MoReSe6Ta [Cm] was studied in HLE17 (remark: doubtful), where its conduction-band effective mass equals 2.14 mₑ.
Within vdW-DF-C09, F5MnMo [C2/c] is found to have a conduction-band effective mass of 1.94 mₑ.
CoCsS2 [R3m] (on the lattice of CsIrS2) was studied in PBEsol+SOC, where its conduction-band effective mass equals 0.62 mₑ.
BrINa2O8 [I-4m2] was studied in LDA, where its conduction-band effective mass equals 0.45 mₑ.